Simulation summary

## monoclinic LiTlHPO₃ in C2, no. 5
r2SCAN+rVV10 results
square root of the a-axis mean-square displacement of O at 298 K: 0.158 Å
root-mean-square displacement of oxygen atoms along b at 298 K: 0.131 Å
rms thermal displacement of O atoms parallel to c at 298 K: 0.134 Å

## rhombohedral SrGa₂As₂O₇ in R32, no. 155
r2SCAN results
rms thermal displacement of O atoms parallel to c at 298 K: 0.137 Å
O RMS displacement ⊥ c at 298 K: 0.143 Å

## orthorhombic silver sulfate
r2SCAN results
square root of the a-axis mean-square displacement of Ag at 298 K: 0.157 Å
root-mean-square displacement of silver atoms along b at 298 K: 0.168 Å
rms thermal displacement of Ag atoms parallel to c at 298 K: 0.135 Å
square root of the a-axis mean-square displacement of S at 298 K: 0.122 Å
root-mean-square displacement of sulfur atoms along b at 298 K: 0.130 Å
rms thermal displacement of S atoms parallel to c at 298 K: 0.111 Å

## AgCuGa2Te2Se2 in C2
r2SCAN+rVV10 results
square root of the a-axis mean-square displacement of Ga at 298 K: 0.114 Å
root-mean-square displacement of gallium atoms along b at 298 K: 0.108 Å
rms thermal displacement of Ga atoms parallel to c at 298 K: 0.113 Å
square root of the a-axis mean-square displacement of Te at 298 K: 0.112 Å
root-mean-square displacement of tellurium atoms along b at 298 K: 0.111 Å
rms thermal displacement of Te atoms parallel to c at 298 K: 0.107 Å

## Li2WO4-IV in C2/c
r2SCAN results
square root of the a-axis mean-square displacement of Li at 298 K: 0.133 Å
root-mean-square displacement of lithium atoms along b at 298 K: 0.119 Å
rms thermal displacement of Li atoms parallel to c at 298 K: 0.118 Å
square root of the a-axis mean-square displacement of W at 298 K: 0.084 Å
root-mean-square displacement of tungsten atoms along b at 298 K: 0.078 Å
rms thermal displacement of W atoms parallel to c at 298 K: 0.069 Å

## triclinic KAu(IO₃)₄ in P1, no. 1
r2SCAN results
square root of the a-axis mean-square displacement of I at 298 K: 0.119 Å
root-mean-square displacement of iodine atoms along b at 298 K: 0.110 Å
rms thermal displacement of I atoms parallel to c at 298 K: 0.099 Å
square root of the a-axis mean-square displacement of O at 298 K: 0.143 Å
root-mean-square displacement of oxygen atoms along b at 298 K: 0.140 Å
rms thermal displacement of O atoms parallel to c at 298 K: 0.140 Å

## monoclinic PbCo₂(HPO₃)₃ in Cm, no. 8
r2SCAN+U results
square root of the a-axis mean-square displacement of Pb at 298 K: 0.129 Å
root-mean-square displacement of lead atoms along b at 298 K: 0.136 Å
rms thermal displacement of Pb atoms parallel to c at 298 K: 0.103 Å
square root of the a-axis mean-square displacement of Co at 298 K: 0.087 Å
root-mean-square displacement of cobalt atoms along b at 298 K: 0.082 Å
rms thermal displacement of Co atoms parallel to c at 298 K: 0.091 Å

## monoclinic Cu₂CdGeTe₃S in Cm, no. 8
r2SCAN+rVV10 results
square root of the a-axis mean-square displacement of Cu at 298 K: 0.132 Å
root-mean-square displacement of copper atoms along b at 298 K: 0.132 Å
rms thermal displacement of Cu atoms parallel to c at 298 K: 0.135 Å
square root of the a-axis mean-square displacement of Cd at 298 K: 0.131 Å
root-mean-square displacement of cadmium atoms along b at 298 K: 0.130 Å
rms thermal displacement of Cd atoms parallel to c at 298 K: 0.136 Å

## rhombohedral nickel iron rhodium oxide (Ni₂FeRhO₆) in R3, no. 146
r2SCAN+U results
rms thermal displacement of O atoms parallel to c at 298 K: 0.073 Å
O RMS displacement ⊥ c at 298 K: 0.069 Å

## orthorhombic BeGeAsP in I2₁2₁2₁, no. 24
r2SCAN results
square root of the a-axis mean-square displacement of As at 298 K: 0.074 Å
root-mean-square displacement of arsenic atoms along b at 298 K: 0.075 Å
rms thermal displacement of As atoms parallel to c at 298 K: 0.074 Å
square root of the a-axis mean-square displacement of P at 298 K: 0.075 Å
root-mean-square displacement of phosphorus atoms along b at 298 K: 0.075 Å
rms thermal displacement of P atoms parallel to c at 298 K: 0.075 Å

## tetragonal yttrium silver chromium oxide (YAgCr₂O₈) in I-4m2, no. 119
r2SCAN results
rms thermal displacement of O atoms parallel to c at 298 K: 0.109 Å
O RMS displacement ⊥ c at 298 K: 0.129 Å

## Hg2CdTe3 in Cc
r2SCAN+rVV10 results
square root of the a-axis mean-square displacement of Te at 298 K: 0.153 Å
root-mean-square displacement of tellurium atoms along b at 298 K: 0.151 Å
rms thermal displacement of Te atoms parallel to c at 298 K: 0.154 Å

## tetragonal magnesium platinum tantalum oxide (MgPtTaO₆) in P4₂nm, no. 102
r2SCAN results
rms thermal displacement of Mg atoms parallel to c at 298 K: 0.063 Å
Mg RMS displacement ⊥ c at 298 K: 0.075 Å
rms thermal displacement of Pt atoms parallel to c at 298 K: 0.047 Å
Pt RMS displacement ⊥ c at 298 K: 0.052 Å
rms thermal displacement of Ta atoms parallel to c at 298 K: 0.059 Å
Ta RMS displacement ⊥ c at 298 K: 0.067 Å

## Zn2MnS3 in Cc
r2SCAN results
square root of the a-axis mean-square displacement of S at 298 K: 0.097 Å
root-mean-square displacement of sulfur atoms along b at 298 K: 0.096 Å
rms thermal displacement of S atoms parallel to c at 298 K: 0.097 Å

## tetragonal silver copper manganese sulfide (AgCu₂MnS₄) in I-42m, no. 121
r2SCAN results
rms thermal displacement of S atoms parallel to c at 298 K: 0.134 Å
S RMS displacement ⊥ c at 298 K: 0.124 Å

## monoclinic cadmium zinc telluride (Cd₂ZnTe₃) in Cc, no. 9
r2SCAN+rVV10 results
square root of the a-axis mean-square displacement of Cd at 298 K: 0.148 Å
root-mean-square displacement of cadmium atoms along b at 298 K: 0.146 Å
rms thermal displacement of Cd atoms parallel to c at 298 K: 0.150 Å
square root of the a-axis mean-square displacement of Zn at 298 K: 0.136 Å
root-mean-square displacement of zinc atoms along b at 298 K: 0.136 Å
rms thermal displacement of Zn atoms parallel to c at 298 K: 0.135 Å

## LiVP2O7 in P21
r2SCAN+U results
square root of the a-axis mean-square displacement of P at 298 K: 0.067 Å
root-mean-square displacement of phosphorus atoms along b at 298 K: 0.070 Å
rms thermal displacement of P atoms parallel to c at 298 K: 0.068 Å
square root of the a-axis mean-square displacement of O at 298 K: 0.093 Å
root-mean-square displacement of oxygen atoms along b at 298 K: 0.088 Å
rms thermal displacement of O atoms parallel to c at 298 K: 0.095 Å

## orthorhombic BaB₅O₇F₃ in Cmc2₁, no. 36
r2SCAN results
square root of the a-axis mean-square displacement of O at 298 K: 0.075 Å
root-mean-square displacement of oxygen atoms along b at 298 K: 0.164 Å
rms thermal displacement of O atoms parallel to c at 298 K: 0.094 Å
square root of the a-axis mean-square displacement of F at 298 K: 0.143 Å
root-mean-square displacement of fluorine atoms along b at 298 K: 0.121 Å
rms thermal displacement of F atoms parallel to c at 298 K: 0.182 Å

## triclinic zinc manganese gallium oxide (ZnMn₂GaO₆) in P1, no. 1
r2SCAN+U results
square root of the a-axis mean-square displacement of Ga at 298 K: 0.061 Å
root-mean-square displacement of gallium atoms along b at 298 K: 0.062 Å
rms thermal displacement of Ga atoms parallel to c at 298 K: 0.063 Å
square root of the a-axis mean-square displacement of O at 298 K: 0.069 Å
root-mean-square displacement of oxygen atoms along b at 298 K: 0.068 Å
rms thermal displacement of O atoms parallel to c at 298 K: 0.071 Å

## orthorhombic cesium platinum selenide (Cs₂Pt₃Se₄) in Fmmm, no. 69
r2SCAN+rVV10 results
square root of the a-axis mean-square displacement of Cs at 298 K: 0.156 Å
root-mean-square displacement of cesium atoms along b at 298 K: 0.150 Å
rms thermal displacement of Cs atoms parallel to c at 298 K: 0.154 Å
square root of the a-axis mean-square displacement of Pt at 298 K: 0.120 Å
root-mean-square displacement of platinum atoms along b at 298 K: 0.106 Å
rms thermal displacement of Pt atoms parallel to c at 298 K: 0.138 Å

## trigonal BaCrAsO₆ in P312, no. 149
r2SCAN+U results
rms thermal displacement of O atoms parallel to c at 298 K: 0.094 Å
O RMS displacement ⊥ c at 298 K: 0.090 Å

## orthorhombic zinc tantalum niobium oxide (ZnTaNbO₆) in P2₁2₁2, no. 18
r2SCAN results
square root of the a-axis mean-square displacement of Nb at 298 K: 0.058 Å
root-mean-square displacement of niobium atoms along b at 298 K: 0.060 Å
rms thermal displacement of Nb atoms parallel to c at 298 K: 0.061 Å
square root of the a-axis mean-square displacement of O at 298 K: 0.074 Å
root-mean-square displacement of oxygen atoms along b at 298 K: 0.077 Å
rms thermal displacement of O atoms parallel to c at 298 K: 0.077 Å

## Zn2TeSe in Cm
r2SCAN+rVV10 results
square root of the a-axis mean-square displacement of Se at 298 K: 0.099 Å
root-mean-square displacement of selenium atoms along b at 298 K: 0.101 Å
rms thermal displacement of Se atoms parallel to c at 298 K: 0.104 Å

## monoclinic SbAs₂P in Pm, no. 6
r2SCAN+rVV10 results
square root of the a-axis mean-square displacement of P at 298 K: 0.125 Å
root-mean-square displacement of phosphorus atoms along b at 298 K: 0.101 Å
rms thermal displacement of P atoms parallel to c at 298 K: 0.114 Å

## Cu2MnSnTe3S in Cm
r2SCAN+rVV10 results
square root of the a-axis mean-square displacement of Sn at 298 K: 0.114 Å
root-mean-square displacement of tin atoms along b at 298 K: 0.110 Å
rms thermal displacement of Sn atoms parallel to c at 298 K: 0.107 Å
square root of the a-axis mean-square displacement of Te at 298 K: 0.114 Å
root-mean-square displacement of tellurium atoms along b at 298 K: 0.111 Å
rms thermal displacement of Te atoms parallel to c at 298 K: 0.113 Å

## BaAg2GeSeS3 in P1
r2SCAN+rVV10 results
square root of the a-axis mean-square displacement of Ag at 298 K: 0.167 Å
root-mean-square displacement of silver atoms along b at 298 K: 0.168 Å
rms thermal displacement of Ag atoms parallel to c at 298 K: 0.179 Å
square root of the a-axis mean-square displacement of Ba at 298 K: 0.115 Å
root-mean-square displacement of barium atoms along b at 298 K: 0.114 Å
rms thermal displacement of Ba atoms parallel to c at 298 K: 0.108 Å

## α-sodium metavanadate
r2SCAN results
square root of the a-axis mean-square displacement of Na at 298 K: 0.141 Å
root-mean-square displacement of sodium atoms along b at 298 K: 0.131 Å
rms thermal displacement of Na atoms parallel to c at 298 K: 0.132 Å
square root of the a-axis mean-square displacement of V at 298 K: 0.101 Å
root-mean-square displacement of vanadium atoms along b at 298 K: 0.117 Å
rms thermal displacement of V atoms parallel to c at 298 K: 0.087 Å

## Tl2CdSnS4 in I-42m
r2SCAN+rVV10 results
rms thermal displacement of Tl atoms parallel to c at 298 K: 0.185 Å
Tl RMS displacement ⊥ c at 298 K: 0.206 Å
rms thermal displacement of Cd atoms parallel to c at 298 K: 0.103 Å
Cd RMS displacement ⊥ c at 298 K: 0.193 Å
rms thermal displacement of Sn atoms parallel to c at 298 K: 0.099 Å
Sn RMS displacement ⊥ c at 298 K: 0.129 Å

## monoclinic BaAg₂SiTe₂Se₂ in C2, no. 5
r2SCAN+rVV10 results
square root of the a-axis mean-square displacement of Se at 298 K: 0.118 Å
root-mean-square displacement of selenium atoms along b at 298 K: 0.115 Å
rms thermal displacement of Se atoms parallel to c at 298 K: 0.123 Å

## chalcopyrite BeGeAs₂
r2SCAN results
rms thermal displacement of Be atoms parallel to c at 298 K: 0.091 Å
Be RMS displacement ⊥ c at 298 K: 0.092 Å
rms thermal displacement of Ge atoms parallel to c at 298 K: 0.077 Å
Ge RMS displacement ⊥ c at 298 K: 0.078 Å
rms thermal displacement of As atoms parallel to c at 298 K: 0.077 Å
As RMS displacement ⊥ c at 298 K: 0.077 Å

## monoclinic SrHfGe₂O₇ in C2, no. 5
r2SCAN results
square root of the a-axis mean-square displacement of Sr at 298 K: 0.096 Å
root-mean-square displacement of strontium atoms along b at 298 K: 0.074 Å
rms thermal displacement of Sr atoms parallel to c at 298 K: 0.129 Å
square root of the a-axis mean-square displacement of Hf at 298 K: 0.062 Å
root-mean-square displacement of hafnium atoms along b at 298 K: 0.063 Å
rms thermal displacement of Hf atoms parallel to c at 298 K: 0.063 Å

## Cu2HgSiSeS3 in Cm
r2SCAN results
square root of the a-axis mean-square displacement of Cu at 298 K: 0.126 Å
root-mean-square displacement of copper atoms along b at 298 K: 0.132 Å
rms thermal displacement of Cu atoms parallel to c at 298 K: 0.130 Å
square root of the a-axis mean-square displacement of Hg at 298 K: 0.128 Å
root-mean-square displacement of mercury atoms along b at 298 K: 0.147 Å
rms thermal displacement of Hg atoms parallel to c at 298 K: 0.142 Å